Computed values

* a-Al2O3 with an OH site density of 7.2 sites/nm², reaction O-[C2H6ClSi]* + MoCl5 → O-MoCl4* + [C2H6ClSi]Cl at a full inhibitor layer of dichlorodimethylsilane (bound by SiMe2Cl2 + H* → SiC2H6Cl* + HCl; 3.6 per nm²), 1.11 nm² slab cell, gas phase at 10 Pa: transition-state theory on HSE06-D3(BJ)//r2SCAN+rVV10 (remark: not checked against measurements; from a constrained structure, not a true saddle; one patch of a glass that a learned potential made; the slab has a lower form; with estimated vibrations) Arrhenius activation energy for reaction from the adsorbed state (400 °C) 3.48 eV, log10 of the surface reaction rate constant relative to the adsorbed state, k in s⁻¹, T = 400 °C -15.7, log10 of the reactive sticking probability at 400 °C -28.6
* polar orthorhombic (Pca21) HfO2 with La on 12.5% of the cation sites, Ce on 6.25% of the cation sites and compensating vacancies on 3.12% of the O sites, stress-free, one quasi-random Hf26La4Ce2O62 cell, single domain, axis 1 the long one and 3 along the polarization as counted from fluorite: GGA-PBEsol (remark: not checked against measurements; the polar phase is strongly distorted) piezoelectric tensor element e33 -0.67 C m⁻², piezoelectric tensor element e31 -0.65 C m⁻², piezoelectric tensor element e32 -0.73 C m⁻², piezoelectric tensor element e15 0.17 C m⁻², piezoelectric tensor element e24 0.53 C m⁻²
* glassy InGaZnO4, O atom (neighbours Ga at 1.86 Å (which has 5 O), Ga at 1.88 Å (5 O), Zn at 1.89 Å (4 O); 2.9 Å from the defect) at an O vacancy holding one H (charge -1; as H on metal; the missing O was bonded to 1 In, 2 Ga and 1 Zn; nearest metals Zn at 1.8 Å, Ga at 2.2 Å, Ga at 2.4 Å, In at 2.5 Å and Ga at 2.9 Å): HSE06 on r2SCAN geometries (remark: such values missed their lab check; a learned potential made the glass; it may ionize in a larger cell; metals trap two of the electrons, and in HSE06 such forms are almost never as stable as charge +1; includes a lasting rearrangement of the glass) C_Q (e²qQ/h) of ¹⁷O 4.05 MHz, quadrupole asymmetry parameter η 0.31
* an O vacancy near the interface of orthorhombic Hf0.5Zr0.5O2(100) on amorphous SiO2, 0.7 Å into the orthorhombic Hf0.5Zr0.5O2 from interface 1, total charge 0, reaction: the O vacancy + H2 → 2 H on its cations: RPBE (remark: one path at one site in one model; the H2 is bound to the site; a doubtful saddle; no saddle lies above both ends; more than one step, with one saddle converged; not checked against measurements) saddle-point energy relative to the neutral site and H2 at infinite separation 0.99 eV
* RhSn2 (space group I4/mcm), r2SCAN lattice parameters and atomic positions: r2SCAN + Boltzmann transport with a constant mean free path (remark: this method missed its lab check; the bands' parts of the mean Hall coefficient nearly cancel, so unequal scattering could change even its sign) normal Hall coefficient at 295 K (low field along a, negative for n-type conduction) 2.50 ×10⁻¹⁰ m³/C, low-field ordinary R_H (295 K, H ∥ c) 0.563 ×10⁻¹⁰ m³/C, direction-averaged ordinary low-field Hall coefficient R_H at 295 K (negative for electrons) 1.86 ×10⁻¹⁰ m³/C
* the gas-phase dissociation C2F5CH=CH2⁺ → CF3CFCHCH2⁺ + F, parent molecule: 3,3,4,4,4-pentafluoro-1-butene: ωB97M-V//ωB97X-D3(BJ) (remark: not checked against measurements) dissociation energy at 0 K 2.03 eV
* monolayer of WS2 atop a polar Ga2S3 monolayer isostructural with α-In2Se3, 2×2/√3×√3 stacking, 30° rotation, mismatch taken up by the polar layer, its sixfold-coordinated side facing WS2 and its dipole pointing away: rev-vdW-DF2 with spin-orbit coupling (remark: not checked against measurements) calculated band gap 0.4 eV
* O vacancy with added NH near the a-HfO2/a-In2O3 interface, a-In2O3 side of interface 1, d = 6.5 Å: r²SCAN (remark: one site in one model; a lower structure may be missing; the passivant doesn't stay bonded at the defect; not checked against measurements) passivation reaction energy (exothermic negative), chemical potentials from N2 and H2 molecules, Fermi level at midgap of amorphous In2O3 0.76 eV, NH3 passivation energy with H2 as by-product, negative when exothermic, Fermi level mid-gap in amorphous In2O3 1.75 eV